Simulation summary

crystal; symmetry; case; functional; remark; result
AgCuInGaSe4; I-4; -; r2SCAN+rVV10; -; "D_calc 5.73 g cm⁻³; cohesive energy E_c 3.50 eV/atom"
OSb2Sr4; I4mm, #107; -; HSE06 with spin-orbit coupling; -; calculated VBM–CBM gap 1.4 eV
Ti3Mo2GeC4; P63/mmc; (0001) surface; PBEsol; -; surface energy σ 1.9 J/m2
In2S2Se; P-3m1, #164; -; r2SCAN+rVV10; -; E_form -0.7 eV/atom
Bi5Br4I4La3O8; Cmm2, #35; -; r2SCAN+rVV10; -; "D_calc 7.17 g cm⁻³; energy above the convex hull of competing phases 14 meV atom⁻¹; cohesive energy E_c 4.44 eV/atom"
AgAuSc2O4; P2/m; -; DD-r2SCANH with spin-orbit coupling; -; calculated VBM–CBM gap 3.4 eV
ZrSnTe; P4/nmm; (001) surface; r2SCAN+rVV10; -; surface energy σ 0.6 J/m2
ThFeGe2; P21/m; (001) surface; r²SCAN; -; WF 4.5 eV
ordered Ba0.5Ca0.5O; R-3m, #166; -; r²SCAN; without LO-TO splitting; ω_max(Γ) 437 cm⁻¹
Mn3WN4; Pmn21; compare: mixture; LDA; -; "V_0 (LDA) 9.36 Å3/atom; LDA formation energy -0.508 eV/atom; largest atomic magnetic moment in the local density approximation 0.00 μB"
Cd4Na6O26S6; P3, #143; -; r²SCAN; -; calculated minimum direct energy gap 2.29 eV
Al3BC; P63/mmc; -; r²SCAN; -; volume per atom 12 Å3/atom
Mo3O8; P21; -; r2SCAN+U; -; "largest site-resolved magnetic moment 1.02 μB; magnetization 0.00 T; FM stabilisation energy against the most favourable competing order -8 meV per magnetic atom"
ordered Cs1.75Li0.25PtBr2Cl4; P2, #3; -; HSEsol; -; volume per atom 31 Å3/atom
Cu3GaNi (1 1 -2) surface; Cm, #8; no spin; r²SCAN; -; surface energy σ 1.4 J/m2
RbY3(CN2)5; P21/m; -; a learned potential, on slabs that it relaxed and DFT didn't; -; "area-weighted surface energy of the Wulff shape (MLIP-relaxed slabs, no DFT relaxation) 0.46 J/m2; area fraction of the dominant facet family in the Wulff shape (MLIP-relaxed slabs, no DFT relaxation) 57 %; flatness of the Wulff polyhedron based on surface slabs relaxed only with a machine-learned force field 2.5; elongation of the Wulff polyhedron based on surface slabs relaxed by a machine-learned force field instead of DFT 1.72; Wulff shape sphericity (MLIP-relaxed slabs, no DFT relaxation) 0.70"
Zr2Co2Ga3Al7; Pmm2; -; r²SCAN; -; "D_calc 5.23 g cm⁻³; energy above the convex hull of competing phases 15 meV atom⁻¹; cohesive energy E_c 4.38 eV/atom; density of states at the Fermi level 0.29 per eV per atom"
KIr2ZnGe2; P4/nmm; -; r2SCAN+rVV10; -; "shear elastic modulus 21 GPa; tensile modulus 49 GPa"
antimony selenobromide; R3m, #160; -; r2SCAN+rVV10; -; volume per atom 30 Å3/atom
Al3C3Hf2V4; C2/c, #15; -; r²SCAN; -; E_form -0.7 eV/atom
Fe2GaZr; Fm-3m, #225; -; r²SCAN; the magnetic order is undecided; net spin moment 1.2 μ_B/atom
LaSe2Tl; R-3m, #166; -; r2SCAN+rVV10; -; "shallow-acceptor binding energy (hydrogenic effective-mass model) 16.2 meV; effective Bohr radius of a hydrogenic acceptor 22.6 angstrom; hydrogenic donor ionization energy E_D 75.3 meV; effective donor Bohr radius a_D 5.2 angstrom; effective static dielectric constant seen by a point charge 19.6"
beryllium aluminate (2 1 0) surface; Fd-3m, #227; -; r²SCAN; -; surface energy σ 2.1 J/m2
Rb3TlCu2Nb2O2Te6; P21; -; r²SCAN; -; volume per atom 34 Å3/atom
PrRuSi; P4/nmm; face: (0 0 1); r²SCAN; -; relative area of the {001} form in the equilibrium morphology 53 %
ZrGa2Al; P4/mmm; (211) surface; r²SCAN; -; WF 4.1 eV
K3Mn2H2Cl5; Immm; -; r2SCAN+rVV10; -; volume per atom 21 Å3/atom
ClF6LaTi; P4/nmm, #129; -; r²SCAN; -; "E_ST (electron) 1.30 eV; self-trapped electron level depth 2.65 eV; energy gain from electron self-localization on a metal or metalloid atom 1.30 eV"
L12 CrPt3; Pm-3m; (111) surface, slab: large; RPBE; -; "DFT (RPBE) adsorption energy for H* -0.41 eV; CO adsorption energy (RPBE) -1.37 eV; RPBE ΔΔE_ads (H − CO) 0.96 eV"
InLaPd; P-62m, #189; -; r²SCAN; -; volume per atom 24 Å3/atom
RhSiTe (1 0 0) surface; P2_1/c, #14; -; r²SCAN; on (100), with the saddle 0.05 eV below the gas; r2SCAN H2(g) dissociative chemisorption barrier 0 eV
KO4YZr; Pbcm, #57; -; r²SCAN; -; "D_calc 4.44 g cm⁻³; energy above the convex hull of competing phases 38 meV atom⁻¹; cohesive energy E_c 6.47 eV/atom"